DFT results

F-terminated amorphous Al2O3 (7.2 F nm⁻²), Cl atom (bonded to Si, and to Al of the surface) of intact adsorbed SiHCl3, coverage 0.90 per nm² by HSE06 ΔSCF on r2SCAN+rVV10 geometries (remark: not checked against measurements; one small patch, and a learned potential made the glass; the surface is metastable, as it has a lower form; at best metastable, as a reacted form is lower) -> Cl 2p3/2 XPS chemical shift referenced to the Cl atom bonded to Si in the free SiHCl3 molecule 0.43 eV
bare (111)-oriented aluminum surface, Cl atom (bonded to Mo) of intact adsorbed MoCl5, coverage 0.91 per nm² by PBEsol ΔSCF on r2SCAN+rVV10 geometries (remark: not checked against measurements; may be in another magnetic state; a charge-transfer final state, so the main line may lie higher) -> ΔBE(Cl 2p3/2) vs. Cl bonded to H in HCl(g) (adsorbate-free surface work function Φ added) -6.38 eV
α-cristobalite SiO2(101) with 4.9 single silanols per nm², Cl atom (in Cl3HOV; bonded to V; accepting 2 H bonds from O) of the adsorbed product of the step O-H* + VOCl3 → O-VCl3(OH)*, coverage 0.61 per nm² by HSE06 ΔSCF on r2SCAN+rVV10 geometries (remark: not checked against measurements; the product may have lower forms) -> Cl 2p3/2 XPS chemical shift referenced to the Cl atom bonded to V in the free VOCl3 molecule -2.38 eV
Ir(111) slab with a p(2×2) array of O adatoms in threefold fcc positions (¼ monolayer), Cl atom (bonded to W, and to Ir of the surface; Cl-W 2.58 Å, Cl-surface Ir 2.40 Å) of intact adsorbed WOCl4, coverage 0.98 per nm² by r2SCAN ΔSCF on r2SCAN+rVV10 geometries (remark: not checked against measurements; partly dissociated, with a bond stretched by over 18%; at best metastable, as a reacted form is lower; a bond of the surface opens) -> ΔBE(Cl 2p3/2) vs. Cl bonded to W in WOCl4(g) (adsorbate-free surface work function Φ added) -2.31 eV, Cl 2p3/2 BE shift, initial-state part (adsorbate-free surface WF added, reference: Cl bonded to W in gas-phase WOCl4) 0.14 eV, Cl 2p3/2 BE shift due to final-state effects, referenced to Cl bound to W in WOCl4 vapor (WF of the adsorbate-free surface added to the BE) -2.45 eV
bare (0001)-oriented cobalt surface, Cl atom (bonded to 3 Co of the surface; one of 2 alike) of reacted SOCl2 (split into S (on Co), O (on Co) and 2 × Cl (on Co)), coverage 1.19 per nm² by PBEsol ΔSCF on r2SCAN+rVV10 geometries (remark: not checked against measurements; other products may be lower) -> ΔBE(Cl 2p3/2) vs. Cl bonded to S in SOCl2(g) (adsorbate-free surface work function Φ added) -2.68 eV
bare (-111) surface of monoclinic HfO2, Cl atom (bonded to Ta; Cl-Ta 2.32 Å) of intact adsorbed TaCl5, coverage 0.76 per nm² by HSE06 ΔSCF on r2SCAN+rVV10 geometries (remark: not checked against measurements) -> Cl 2p3/2 CLS relative to gas-phase TaCl5 (Cl bonded to Ta, averaged over 5 atoms) -2.15 eV
Ru(0001), with a quarter layer of O in hcp hollows (2×2), Cl atom (bonded to Ge, and to Ru of the surface) of intact adsorbed GeCl4, coverage 0.99 per nm² by RPBE ΔSCF on r2SCAN+rVV10 geometries (remark: not checked against measurements; at best metastable, as a reacted form is lower) -> ΔBE(Cl 2p3/2) vs. Cl bonded to Ge in GeCl4(g) (adsorbate-free surface work function Φ added) -1.90 eV
fluorinated anatase TiO2 (101), terminal F density 5.2 nm⁻², bridging F density 5.2 nm⁻², Cl atom (bonded to Hf; one of 4 alike) of intact adsorbed HfCl4, coverage 0.86 per nm² by PBEsol ΔSCF on r2SCAN+rVV10 geometries (remark: not checked against measurements) -> Cl 2p3/2 XPS chemical shift referenced to the Cl atom bonded to Hf in the free HfCl4 molecule -1.73 eV
La2O3(0001) (hexagonal, hydroxylated, 10.0 OH/nm²), Cl atom (in Cl4Ta; bonded to Ta; one of 4 alike) of the adsorbed product of the step O-H* + TaCl5 → O-TaCl4* + HCl, coverage 0.83 per nm² by r2SCAN ΔSCF on r2SCAN+rVV10 geometries (remark: not checked against measurements; one of several forms of this termination; the surface is metastable, as it has a lower form; the product may have lower forms; a little less sure, as it converged slowly) -> Cl 2p3/2 CLS relative to gas-phase TaCl5 (Cl bonded to Ta, averaged over 5 atoms) -2.26 eV, ΔEFS(Cl 2p3/2) relative to the mean over 5 Cl atoms bonded to Ta in gaseous TaCl5 -0.80 eV
W(110) slab with a p(2×1) array of O adatoms in threefold-coordinated hollows (½ monolayer), Cl atom (in Cl3Hf; bonded to Hf, and to W of the surface) of reacted HfCl4 (split into Cl3Hf (on O and W) and Cl (on W)), coverage 0.88 per nm² by PBEsol ΔSCF on r2SCAN+rVV10 geometries (remark: not checked against measurements; other products may be lower) -> ΔBE(Cl 2p3/2) vs. Cl bonded to Hf in HfCl4(g) (adsorbate-free surface work function Φ added) -1.94 eV
bare (010) β-Ga2O3, Cl atom (bonded to Ga of the surface) of reacted SiH2Cl2 (split into SiH2 (on O) and 2 × Cl (on Ga)), coverage 0.73 per nm² by r2SCAN ΔSCF on r2SCAN+rVV10 geometries (remark: not checked against measurements; the surface is metastable, as it has a lower form; other products may be lower) -> Cl 2p3/2 XPS chemical shift referenced to the Cl atom bonded to Si in the free SiH2Cl2 molecule -1.99 eV, initial-state component of the Cl 2p3/2 binding energy shift with respect to Cl bound to Si in gaseous SiH2Cl2 -0.53 eV, Cl 2p3/2 core-level shift minus its initial-state part, relative to Cl bonded to Si in gas-phase SiH2Cl2 -1.46 eV